DFT results

compound, case, method, remark, activation barrier from the adsorbed state [eV], transition-state energy relative to the separated reactants [eV]
2×1-reconstructed Si(100) with both atoms of each dimer terminated by one H apiece, "reaction Si-H* + Si3H8 → Si-SiH3* + SiH3(SiH3), slab cell with a surface area of 1.18 nm²", r²SCAN+rVV10, this method missed its lab check on barriers, 2.16, 1.73
"methylated amorphous SiO₂ as a model for SiOCH, with 2.8 Si–CH₃ nm⁻² and 1.4 OH nm⁻²", "reaction O-H* + WCl5 → O-WCl4* + HCl, slab cell with a surface area of 1.45 nm²", rev-vdW-DF2//r²SCAN+rVV10, r2SCAN+rVV10 missed its lab check on barriers; one patch of a glass that a learned potential made; the slab may have a lower form, 0.59, -0.17